Simulation summary

InGaZnO$_4$ in the amorphous phase, In atom (bonded to 5 O; 3.46 Å from the defect) at interstitial H (charge +1; as a hydroxyl; nearest metals Ga at 2.4 Å, Zn at 2.5 Å, In at 2.7 Å, Ga at 2.8 Å and In at 3.1 Å) by DFT (r2SCAN) (remark: such values missed their lab check, which had only other elements; a learned potential made the glass) -> ¹¹⁵In quadrupolar coupling constant C_Q 289 MHz, η$_Q$ 0.16